Computed values

clean Ru(0001), reaction Ru(cymene)(chd) → C16H21Ru* + H* (by C-H scission; Ru(cymene)(chd) = (1,3-cyclohexadiene)(p-cymene)ruthenium) at a full inhibitor layer of butanethiol (bound by BuSH → C4H9S* + ½ H2; 5.7 per nm²), 1.57 nm² cell, gas at 10 Pa | transition-state theory on r2SCAN+rVV10 (remark: not checked against measurements; from a constrained structure, not a true saddle; with estimated vibrations) | Arrhenius activation energy of the reaction from the adsorbed state (250 °C) 6.36 eV | log10 of the prefactor of the reaction from the adsorbed state in s⁻¹ (250 °C) 12.3 | log10 of the rate constant of the reaction from the adsorbed state in s⁻¹ (250 °C) -49.0 | log10 of the reaction probability per collision (250 °C) -62.6
bare TiN(100), reaction [CH3O]* + Mo(NtBu)2(NMe2)2 → NMe2* + [CH3O]Mo(NtBu)2(NMe2) (Mo(NtBu)2(NMe2)2 = bis(tert-butylimido)bis(dimethylamido)molybdenum) at a full inhibitor layer of trimethoxy(propyl)silane (bound by Si(nPr)(OMe)3 → SiC5H13O2* + CH3O*; 1.7 per nm²), 1.78 nm² cell, gas at 10 Pa | transition-state theory on rev-vdW-DF2//r2SCAN+rVV10 (remark: not checked against measurements; a higher saddle may lie on the way; an unconfirmed saddle; its electronic state is in doubt; with estimated vibrations) | Arrhenius activation energy of the reaction from the adsorbed state (250 °C) 1.94 eV | log10 of the rate constant of the reaction from the adsorbed state in s⁻¹ (250 °C) -10.1
non-crystalline Si3N4 with 4.3 surface NH2 and 4.3 surface NH per square nanometer, reaction N-H* + MoO2Cl2 → N-MoO2Cl* + HCl at a full inhibitor layer of acetylacetone (enol) (bound by Hacac + NH2* → C5H7O2* + NH3; 3.4 per nm²), less one molecule per cell,, 1.16 nm² cell, gas at 10 Pa | transition-state theory on rev-vdW-DF2//r2SCAN+rVV10 (remark: not checked against measurements; its edge-sharing tetrahedra may be unusually reactive; one patch of a glass that a learned potential made; the slab has a lower form; with estimated vibrations) | Arrhenius activation energy of the reaction from the adsorbed state (400 °C) 1.19 eV | log10 of the rate constant of the reaction from the adsorbed state in s⁻¹ (400 °C) 4.3 | log10 of the reverse rate constant in s⁻¹ (400 °C) 11.6 | log10 of the reaction probability per collision (400 °C) -8.0
amorphous Al2O3 with 7.2 OH per nm², reaction O-H* + HfCl4 → O-HfCl3* + HCl, 1.11 nm² cell, gas at 10 Pa | transition-state theory on rev-vdW-DF2//r2SCAN+rVV10 (remark: this method missed its lab check on sticking probabilities; includes a surface proton's move; one patch of a glass that a learned potential made; other bonds change too; the saddle may be that of another motion; the slab has a lower form) | Arrhenius activation energy of the reaction from the adsorbed state (250 °C) 0.75 eV | log10 of the rate constant of the reaction from the adsorbed state in s⁻¹ (250 °C) 7.1
clean Cu(111), reaction HfCp(NMe2)3 → C11H22HfN3* + H* (by C-H scission; HfCp(NMe2)3 = (cyclopentadienyl)tris(dimethylamido)hafnium) at a full inhibitor layer of methanesulfonic acid (bound by MeSO3H → CH3SO3* + ½ H2; 5.4 per nm²), less one molecule per cell,, 1.48 nm² cell, gas at 10 Pa | transition-state theory on optB88-vdW//r2SCAN+rVV10 (remark: not checked against measurements; an unconfirmed saddle; the inhibitors move aside, over an unknown barrier; the reference layer relaxed to a lower form; with estimated vibrations) | Arrhenius activation energy of the reaction from the adsorbed state (250 °C) 0.54 eV | log10 of the rate constant of the reaction from the adsorbed state in s⁻¹ (250 °C) 7.5 | log10 of the reverse rate constant in s⁻¹ (250 °C) 3.5 | log10 of the reaction probability per collision (250 °C) -2.5
a-SiO2 with an OH site density of 4.1 sites/nm², reaction W(CO)6 → W(CO)5* + CO at a full inhibitor layer of (dimethylamino)trimethylsilane (bound by SiMe3(NMe2) + H* → SiC3H9* + C2H7N; 2.8 per nm²), 1.45 nm² cell, gas at 10 Pa | transition-state theory on ωB97M-V//r2SCAN+rVV10 (remark: not checked against measurements; an unconfirmed saddle; one patch of a glass that a learned potential made; the slab has a lower form; with estimated vibrations) | Arrhenius activation energy of the reaction from the adsorbed state (250 °C) 1.90 eV | log10 of the rate constant of the reaction from the adsorbed state in s⁻¹ (250 °C) -6.2 | log10 of the reverse rate constant in s⁻¹ (250 °C) 7.3 | log10 of the reaction probability per collision (250 °C) -18.0
Cu2O(100) with 5.6 bridging OH per nm² (a model of copper's native oxide), carrying the product of Mo(CO)6 → Mo(CO)5* + CO, reaction Mo(CO)5* + H2 → Mo(CO)5(H2) (which leaves the surface), 1.43 nm² cell, gas at 10 Pa | transition-state theory on r2SCAN+rVV10 (remark: not checked against measurements; an upper limit) | Arrhenius activation energy of the reaction from the adsorbed state (250 °C) 0.77 eV | log10 of the prefactor of the reaction from the adsorbed state in s⁻¹ (250 °C) 10.8 | log10 of the rate constant of the reaction from the adsorbed state in s⁻¹ (250 °C) 3.4 | log10 of the reverse rate constant in s⁻¹ (250 °C) 10.4 | log10 of the reaction probability per collision (250 °C) -8.6
clean W(110), reaction [C4H10O3P]H* + Hf(MeCp)2Me(OMe) → [C4H10O3P]Hf(MeCp)2(OMe)* + CH4 (Hf(MeCp)2Me(OMe) = methoxo(methyl)bis(methylcyclopentadienyl)hafnium) at a full inhibitor layer of butylphosphonic acid (bound by BuPO3H2 → PC4H10O3* + ½ H2; 5.4 per nm²), 1.48 nm² cell, gas at 10 Pa | transition-state theory on optB88-vdW//r2SCAN+rVV10 (remark: not checked against measurements; from a constrained structure, not a true saddle; with estimated vibrations) | Arrhenius activation energy of the reaction from the adsorbed state (250 °C) 4.99 eV | log10 of the rate constant of the reaction from the adsorbed state in s⁻¹ (250 °C) -38.3 | log10 of the reaction probability per collision (250 °C) -50.3
clean Mo(110), reaction [C4H9O3P]H* + MoOCl4 → [C4H9O3P]MoOCl3* + HCl at a full inhibitor layer of butylphosphonic acid (bound by BuPO3H2 → PC4H10O3* + ½ H2; 5.9 per nm²), 1.54 nm² cell, gas at 10 Pa | transition-state theory on optB88-vdW//r2SCAN+rVV10 (remark: not checked against measurements; each molecule is taken to wait as the bound ion; from a constrained structure, not a true saddle; its electronic state is in doubt; the adsorbed precursor is ionized, so this holds only at about one per cell; with estimated vibrations) | Arrhenius activation energy of the reaction from the adsorbed state (400 °C) 5.08 eV | log10 of the rate constant of the reaction from the adsorbed state in s⁻¹ (400 °C) -25.8
amorphous HfO2 with 6.7 OH per nm², reaction Mo(CO)6 → Mo(CO)5* + CO, 1.19 nm² cell, gas at 10 Pa | transition-state theory on optB88-vdW//r2SCAN+rVV10 (remark: r2SCAN+rVV10 missed its lab check on sticking probabilities; one patch of a glass that a learned potential made) | Arrhenius activation energy of the reaction from the adsorbed state (250 °C) 1.08 eV | log10 of the rate constant of the reaction from the adsorbed state in s⁻¹ (250 °C) 2.4 | log10 of the reverse rate constant in s⁻¹ (250 °C) 7.8 | log10 of the reaction probability per collision (250 °C) -7.5
a-TiO2 with an OH site density of 4.1 sites/nm², reaction O-H* + MoO2Cl2 → O-MoO2Cl* + HCl at a full inhibitor layer of bis(dimethylamino)dimethylsilane (bound by SiMe2(NMe2)2 + H* → SiC4H12N* + C2H7N; 2.0 per nm²), less one molecule per cell,, 1.46 nm² cell, gas at 10 Pa | transition-state theory on r2SCAN+rVV10 (remark: not checked against measurements; one patch of a glass that a learned potential made; with estimated vibrations) | Arrhenius activation energy of the reaction from the adsorbed state (400 °C) 0.87 eV | log10 of the prefactor of the reaction from the adsorbed state in s⁻¹ (400 °C) 13.2 | log10 of the rate constant of the reaction from the adsorbed state in s⁻¹ (400 °C) 6.7 | log10 of the reverse rate constant in s⁻¹ (400 °C) 8.9 | Arrhenius activation energy of desorption of the gaseous product (400 °C) 0.31 eV | log10 of the prefactor of desorption of the gaseous product in s⁻¹ (400 °C) 15.0
wurtzite CoO(0001) with 5.7 bridging OH per nm² (a model of native cobalt oxide), reaction O-H* + hexyne → O-(hexyne·H)* (hexyne = 3-hexyne), 1.40 nm² cell, gas at 10 Pa | transition-state theory on r2SCAN+rVV10 (remark: this method missed its lab check on sticking probabilities; a lower path may exist) | Arrhenius activation energy of the reaction from the adsorbed state (250 °C) 1.10 eV | log10 of the prefactor of the reaction from the adsorbed state in s⁻¹ (250 °C) 11.1 | log10 of the rate constant of the reaction from the adsorbed state in s⁻¹ (250 °C) 0.5 | log10 of the reverse rate constant in s⁻¹ (250 °C) -9.0 | log10 of the reaction probability per collision (250 °C) -9.9
hydroxylated monoclinic ZrO2(-111), with 4.5 bridging OH per nm², reaction Ru(tmm)(CO)3 → Ru(tmm)(CO)2* + CO (Ru(tmm)(CO)3 = tricarbonyl(trimethylenemethane)ruthenium) at a full inhibitor layer of aniline (bound by aniline + OH* → C6H6N* + H2O; 2.3 per nm²), less one molecule per cell,, 1.33 nm² cell, gas at 10 Pa | transition-state theory on rev-vdW-DF2//r2SCAN+rVV10 (remark: not checked against measurements; an unconfirmed saddle; with estimated vibrations) | Arrhenius activation energy of the reaction from the adsorbed state (250 °C) 1.90 eV | log10 of the rate constant of the reaction from the adsorbed state in s⁻¹ (250 °C) -5.3 | log10 of the reverse rate constant in s⁻¹ (250 °C) 8.5 | log10 of the reaction probability per collision (250 °C) -14.9